Computed values

4H-SiC, point defect Cl_C, 4H structure, h site of the C sublattice, defect charge -1, 1 × 10^20 defects per cm³, scattering by free carriers omitted, mean over directions | PBEsol (partly with r²SCAN force constants) + T-matrix and Boltzmann transport (remark: the same calculation in r2SCAN missed its lab check on dopants that give free carriers; the defect's scattering is probably a little low; from a small supercell, whose images affect the defect strongly) | lattice thermal conductivity at 300 K (with only the defect's force-constant change): 207 W/(m K)